Calculated properties

Within PBEsol on rescaled r2SCAN geometries, cleavage through a sheet of interstitial H in the (10-10) plane of Si3N4 in P63/m (β-Si3N4-type structure, 9.06 H per nm² or 2 per primitive cell of the plane, neutral cell, cut between atomic planes 1.24 Å apart, with Si outermost on both sides) (remark: not checked against measurements; may be of another magnetic state; the guest affects this cut only indirectly) is found to have a change in unrelaxed cleavage energy per H atom with respect to the pristine crystal of 0.01 eV, a maximum traction under rigid separation (estimated at the r2SCAN peak-traction opening) of 53.8 GPa and a peak traction change Δσ_max/σ_max,0 relative to the pure crystal (estimated at the r²SCAN peak opening) of 0.0 %.